Au2CaO4 (I4_1/a, no. 88), substitutional fluorine impurity at the oxygen site, reservoirs: phases into which the host would decompose / r2SCAN with HSE06 band edges (remark: further charges may be stable) / formation energy with the Fermi level at midgap 1.98 eV